DFT results

## La4Po3Te (space group Pm-3m)
AM05+SOC results
remark: doubtful: it includes the strain energy of another functional's geometry
mixing enthalpy with respect to Fm-3m LaPo and Fm-3m LaTe: 6.570 meV per atom